DFT results

| Compound | Case | Functional | Remark | Bader charge on the reacting W atom in the transition state [e] | Bader charge on the reacting O atom in the transition state [e] | Bader charge on the reacting Mo atom in the transition state [e] | Bader charge on the reacting Cl atom in the transition state [e] |
|---|---|---|---|---|---|---|---|
| clean (110) facet of W | reaction [O]* + MoCl5 → Cl* + [O]MoCl4 at a full inhibitor layer of butanoic acid (bound by nPrCOOH → C4H7O* + O* + ½ H2; 4.0 per nm²), 1.48 nm² supercell | r2SCAN+rVV10 | an unconfirmed saddle | 0.77 | -1.13 | 1.80 | -0.53 |